Formula	Symmetry	Case	Functional	Lattice constant a [Å]	Lattice constant b [Å]	Lattice constant c [Å]	Density [g/cm³]	Mean distance to the nearest neighbour [Å]	Shortest distance from Ge to its first shell of neighbours [Å]
Ge2Si	Imm2	-4.5% uniaxial strain along [001]	GGA-PBEsol	4.004	12.00	5.326	4.498	2.392	2.384